Simulation summary

Task: estimate the r2SCAN result for a (110)-oriented surface of La2RhPdGe4 in Amm2 (thickness t = 6.2 Å).
Answer: density of states within about 0.2 eV of the Fermi level 0.465 states/eV per atom

Task: estimate the PBEsol result for a (110)-oriented surface of Ti5Ni3 in P4/mmm (thickness t = 8.4 Å).
Answer: density of states within about 0.2 eV of the Fermi level 1.157 states/eV per atom

Task: estimate the LDA result for a slab cut parallel to the (0001) plane of Y4Ru2Ag (approximately 8 Å thick, indexed in the ordered unit cell, with La on the outermost Y sites).
Answer: density of states within about 0.2 eV of the Fermi level 0.549 states/eV per atom

Q: What does HSE06 give for the (100) surface of YNbSn in P4/nmm (8.3 Å film) (remark: doubtful)?
A: The density of states within about 0.2 eV of the Fermi level is 0.447 states/eV per atom.

Q: What does r2SCAN give for Au2AgZn4 in R-3m?
A: The density of states within about 0.2 eV of the Fermi level is 0.259 states/eV per atom.

Q: What does PBEsol give for a (100)-oriented surface of MgCe2Cu2 in P4/mbm (thickness t = 7.7 Å)?
A: The density of states within about 0.2 eV of the Fermi level is 3.233 states/eV per atom, the spin polarisation near the Fermi level is 60.58 % and the largest spin moment on one atom is 0.963 μB.

Q: What does PBEsol give for the (010) surface of Au6Ag5Ge in C2/m (13.0 Å film)?
A: The density of states within about 0.2 eV of the Fermi level is 0.281 states/eV per atom.

Q: What does optB88-vdW give for Mg3Y2Au4 in P-3m1?
A: The density of states within about 0.2 eV of the Fermi level is 0.549 states/eV per atom.